NiAsSe in P2₁3, Ni_As×, 24-atom cell, from the pure elements | r2SCAN (remark: doubtful: it includes the strain energy of another functional's geometry) | formation energy 1.64 eV
Nb₂Ag₆K₃PS₁₂ in I222 | PBE | hole mass (harmonic mean over directions) 0.561 m_e | energy of mixing from KAg2PS4 and KAg2NbS4 in the I-42m structure 1.997 meV/atom
silver thiophosphate (1 0 0) surface in Pmn2₁, 7.5 Å film | PBE | electron affinity 3.60 eV
AlYN₂ in R3m | PBE | formation energy -1.13 eV/atom
Pb5Se3Te2 in C2/m, (100) surface, 6.4 Å film | LDA | electron affinity 4.13 eV
SnSeS in Imma, (110) surface, 8.0 Å film | PBEsol | ionization potential 5.81 eV
ZnCd₂SeTe₂ in Imm2, Mg_Zn, 1 in 5 | PBEsol | calculated widest gap near the Fermi level 0.604 eV | calculated gap between filled and empty levels 0.604 eV
C15 V₂Hf, Mn_Hf, 1 in 8 | SCAN | density of states within about 0.4 eV of the Fermi level 1.754 states/eV per atom
CuAu in Pmmn | MS2 | calculated band gap 0.00 eV
IrRhO₄ (0 1 0) surface in Cmmm, 9.5 Å film | PBE | work function 6.15 eV
Al₂LaGe₂ in P3̄m1, Geᵢ×, under -1.5% of biaxial strain in the (0001) plane, 45-atom cell | r2SCAN | density of states within about 0.4 eV of the Fermi level 0.352 states/eV per atom
Ga₂InN₃ (0 1 0) surface in Cm, 5.0 Å film | HSE06@PBE | calculated smallest direct gap 1.616 eV
PZT 50/50 in P4mm | SevenNet-l3i5+D3(BJ) (machine-learned potential) | formation energy -2.43 eV/atom
W₂MoN₃ in P31c | PBEsol | density of states within about 0.4 eV of the Fermi level 0.532 states/eV per atom
Hf3NbC4 in R-3m, neutral Nb vacancy, 32-atom cell | r2SCAN | density of states within about 0.4 eV of the Fermi level 0.243 states/eV per atom
Ag₃CsS₂ (1 0 0) surface in C2/m, 14.6 Å film | r2SCAN | surface energy 0.44 J/m2
WSTe in R3m, sheet, 4 layers | PBE+D3(BJ) | cleavage energy 0.87 J/m2
ZnMg₂O₃ (0 0 1) surface in Immm, 9.1 Å film | PBE+D3(BJ) | electron affinity 3.05 eV
β-gold monoselenide | PBE+D3 | density of states within about 0.4 eV of the Fermi level 0.188 states/eV per atom
In₂NP (112̄0) surface in P3m1, 3.8 Å film | PBE | calculated band gap 1.68 eV
magnesium sulfide in P6₃mc, V_Mg× (site 1 of 4), 48-atom cell, Mg-rich | PBE (remark: doubtful: it includes the strain energy of another functional's geometry) | formation energy 5.95 eV
potassium tetrachloroplatinate in P4/mmm, Br_Cl, 1 in 16 | PBEsol | calculated widest gap near the Fermi level 1.816 eV | calculated gap between filled and empty levels 1.816 eV
As2Sb2SeTe5 in Cm, P substituting for Te (site 3 of 5), 1 in 15 | PBEsol+D3(BJ) (remark: doubtful) | net spin moment of the cell 0.028 μB | largest spin moment on one atom 0.002 μB
ordered ZnS₀.₇₅Se₀.₂₅ in Amm2, V_Se×, 48-atom cell, from the pure elements | PBEsol (remark: doubtful: it includes the strain energy of another functional's geometry) | formation energy 3.34 eV
AlAg₁₂SiSb₂ in Fmm2 | PBE | formation energy 0.05 eV/atom
Ti4CN3 in Cmmm, neutral N vacancy (site 1 of 2), 32-atom cell | r2SCAN | mean outward shift of the defect site's first shell of neighbours 0.093 Å | largest shift of a host atom 0.114 Å
2H-WSSe in P63mc, sheet, 3 layers | PBE+D3(BJ) (remark: doubtful) | ionization potential 3.67 eV
In₂ScYN₄ in Pmm2 | PET-MAD-S 1.6 (machine-learned potential) | volume 12.8 Å³/atom
M-type lutetium tantalate (0 1 0) surface, 5.4 Å film | PBE | ionization potential 7.14 eV
AlGa₂InSb₄ (112̄0) surface in R3m, 4.4 Å film | PBE | calculated band gap 1.16 eV
marcasite-type iron diselenide (0 1 0) surface, 17.4 Å film | PBE (remark: doubtful) | surface energy 0.94 J/m2
ordered WSe₀.₅Te₁.₅ in P3m1, V_W× (next to 3 Se and 3 Te), 24-atom cell | rev-vdW-DF2 | mean outward shift of the defect site's first shell of neighbours 0.004 Å | largest shift of a host atom 0.261 Å